First-principles data

thermal ALD of Ru on Ru(0001) using Ru(acac)3 and Al(CH3)3, doses: 10 Pa for 2 s then 100 Pa for 10 s, with 5 s purges, acac: acetylacetonate
functional: a mean-field microkinetic model on optB88-vdW//rev-vdW-DF2 (worse than guessing on published processes)
remark: this model missed its lab check; the model has no sink for the precursor's carbon, so any that stays limits growth; the cycles deposit an excess of the co-reactant's metal, with solid C favoured; the co-reactant alone keeps depositing its own metal
net Ru loading per cycle at T = 400 °C: 0.00 atoms/nm²